Simulation summary

With r2SCAN, we obtain for La5NO2S4 (space group No. 12) an average distance d_avg from S to the 3 nearest atoms of 2.956 Å.

With rev-vdW-DF2, we obtain for Sb4SeS2Te3 (space group No. 8) an average distance d_avg from S to the 3 nearest atoms of 2.736 Å.

Calculations on As4Se3SBr4 (space group Cm) with HSE06+D3 yield an average distance d_avg from S to the 3 nearest atoms of 2.437 Å and an average distance d_avg from Se to the 3 nearest atoms of 2.579 Å.

With HSE06, we obtain for Cd2Rb2OSeS (space group No. 2) an average distance d_avg from S to the 3 nearest atoms of 2.609 Å.

With HSE06+D3, we obtain for SnTiHfSe3S3 (space group No. 8) an average distance d_avg from S to the 3 nearest atoms of 2.511 Å and an average distance d_avg from Se to the 3 nearest atoms of 2.635 Å.

Calculations on TaAlSe3S (space group No. 12) with r2SCAN+D3(BJ) yield an average distance d_avg from S to the 3 nearest atoms of 2.413 Å and an average distance d_avg from Se to the 3 nearest atoms of 2.572 Å.

With r2SCAN+rVV10, we obtain for Sn4Se3STe4 (space group No. 8) an average distance d_avg from S to the 3 nearest atoms of 2.615 Å and an average distance d_avg from Se to the 3 nearest atoms of 2.729 Å.

Calculations on TaSn2TiSe6S2 (space group No. 6) with r2SCAN+D3(BJ) yield an average distance d_avg from S to the 3 nearest atoms of 2.540 Å and an average distance d_avg from Se to the 3 nearest atoms of 2.661 Å.

Calculations on Cd3PbSeS3 (space group No. 8) with r2SCAN yield an average distance d_avg from S to the 3 nearest atoms of 2.588 Å and an average distance d_avg from Se to the 3 nearest atoms of 2.658 Å.

With PBEsol, we obtain for Th2Tl2Au2Se5S (space group Amm2) an average distance d_avg from S to the 3 nearest atoms of 2.640 Å.

Calculations on BiGdS3 (space group No. 8) with PBEsol yield an average distance d_avg from S to the 3 nearest atoms of 2.682 Å.

Calculations on K2MgZrSeS3 (space group Pm) with r2SCAN yield an average distance d_avg from S to the 3 nearest atoms of 2.634 Å and an average distance d_avg from Se to the 3 nearest atoms of 2.702 Å.

Calculations on Pt2Zr2Te2SSe5 (space group No. 6) with r2SCAN+rVV10 yield an average distance d_avg from S to the 3 nearest atoms of 2.423 Å and an average distance d_avg from Te to the 3 nearest atoms of 2.780 Å.

Calculations on Sn2NbTe3SSe2 (space group No. 8) with r2SCAN+D3(BJ) yield an average distance d_avg from S to the 3 nearest atoms of 2.576 Å and an average distance d_avg from Te to the 3 nearest atoms of 2.911 Å.